DFT results

- AlGaPN (space group P3m1, no. 156): PBEsol formation energy -0.40 eV per atom
- ZnRh₂Pt (space group Cmmm, no. 65): MS-PBEl (remark: doubtful: it includes the strain energy of another functional's geometry) formation energy -0.20 eV per atom